Simulation summary

Q: What does PBEsol give for Al4Te3 (R-3m, No. 166)?
A: The density is 4.897 g/cm3, the nearest-neighbor distance averaged over all atoms is 2.858 Å, the unit-cell edge length a is 3.997 Å, the c lattice constant is 36.09 Å and the average distance from the Al site to its first coordination shell is 2.854 Å.

Q: What does PBEsol give for Ge3S2Se (P-3m1, No. 164)?
A: The density is 5.038 g/cm3, the nearest-neighbor distance averaged over all atoms is 2.694 Å, the unit-cell edge length a is 3.831 Å, the c lattice constant is 9.361 Å and the mean distance d_avg of the 6 nearest atoms from the Ge site is 2.707 Å.

Task: estimate the PBE result for GaIn2LuO6 (P-6m2, No. 187).
Answer: density 7.146 g/cm3, nearest-neighbor distance averaged over all atoms 2.091 Å, unit-cell edge length a 3.508 Å and c lattice constant 12.44 Å

Q: What does PBE give for GePtRu3Si3 (Pm, No. 6)?
A: The density is 9.483 g/cm3, the nearest-neighbor distance averaged over all atoms is 2.448 Å, the unit-cell edge length a is 5.772 Å, the cell parameter along the b axis is 3.083 Å, the c lattice constant is 6.446 Å and the interaxial angle β in the conventional cell is 90.10 °.

Task: estimate the rev-vdW-DF2 result for MgS2Sn (P4mm, No. 99).
Answer: density 3.503 g/cm3, nearest-neighbor distance averaged over all atoms 2.554 Å, unit-cell edge length a 4.912 Å, c lattice constant 4.070 Å and mean distance d_avg of the 4 nearest atoms from the Mg site 2.474 Å

Task: estimate the PBE result for AgNa2NbO4 (P-6m2, No. 187).
Answer: density 4.305 g/cm3, nearest-neighbor distance averaged over all atoms 2.068 Å, unit-cell edge length a 3.627 Å, c lattice constant 10.52 Å and mean distance d_avg of the 3 nearest atoms from the Ag site 2.094 Å

Task: estimate the PBE result for CaPdCoAs2 (I-4m2).
Answer: density 6.528 g/cm3, nearest-neighbor distance averaged over all atoms 2.614 Å, unit-cell edge length a 4.164 Å, c lattice constant 10.43 Å and mean distance d_avg of the 4 nearest atoms from the Pd site 2.464 Å

Q: What does PBEsol give for Al2BN3 (I-4m2, No. 119)?
A: The density is 3.343 g/cm3, the nearest-neighbor distance averaged over all atoms is 1.764 Å, the unit-cell edge length a is 2.890 Å, the c lattice constant is 12.70 Å and the mean distance d_avg of the 4 nearest atoms from the B site is 1.675 Å.

Q: What does PBEsol give for OsSeSn (Pmn21, No. 31)?
A: The density is 11.09 g/cm3, the nearest-neighbor distance averaged over all atoms is 2.496 Å, the unit-cell edge length a is 3.114 Å, the cell parameter along the b axis is 5.778 Å, the c lattice constant is 6.456 Å and the mean distance d_avg of the 4 nearest atoms from the Se site is 2.541 Å.

Q: What does rev-vdW-DF2 give for ordered WSe0.5Te1.5 (P3m1, No. 156)?
A: The density is 9.503 g/cm3, the nearest-neighbor distance averaged over all atoms is 2.677 Å, the unit-cell edge length a is 3.476 Å, the c lattice constant is 13.86 Å and the mean distance d_avg of the 6 nearest atoms from the W site is 2.691 Å.

Q: What does r²SCAN give for Ge3P4 (P63/m)?
A: The density is 3.441 g/cm3, the nearest-neighbor distance averaged over all atoms is 2.333 Å, the unit-cell edge length a is 10.00 Å, the c lattice constant is 3.809 Å and the mean distance d_avg of the 3 nearest atoms from the P site is 2.344 Å.

Q: What does PBE give for C3HfTaV (P3m1, No. 156)?
A: The density is 11.28 g/cm3, the nearest-neighbor distance averaged over all atoms is 2.196 Å, the unit-cell edge length a is 3.155 Å and the c lattice constant is 30.49 Å.

Q: What does PBEsol give for Sr2TiVO6 (P4/mmm)?
A: The density is 5.364 g/cm3, the nearest-neighbor distance averaged over all atoms is 2.076 Å, the unit-cell edge length a is 3.852 Å, the c lattice constant is 7.721 Å and the mean distance d_avg of the 6 nearest atoms from the Ti site is 1.938 Å.

Q: What does PBEsol give for ordered Ga0.5Al0.5Sb (P3m1, No. 156)?
A: The density is 4.880 g/cm3, the nearest-neighbor distance averaged over all atoms is 2.656 Å, the unit-cell edge length a is 4.329 Å, the c lattice constant is 21.41 Å and the mean distance d_avg of the 4 nearest atoms from the Sb site is 2.659 Å.

Q: What does LDA give for fcc Ir (Fm-3m, No. 225)?
A: The density is 23.20 g/cm3 and the unit-cell edge length a is 3.803 Å.
As measured, it has a density of 22.65 g/cm³ (native iridium) and a = 3.84 Å (fcc, 298 K).

Task: estimate the PBEsol result for FPV (Cmmm, No. 65) (remark: not the ground state).
Answer: density 3.943 g/cm3, nearest-neighbor distance averaged over all atoms 2.117 Å, unit-cell edge length a 6.903 Å, cell parameter along the b axis 8.461 Å, c lattice constant 2.911 Å and average distance from the V site to its first coordination shell 2.026 Å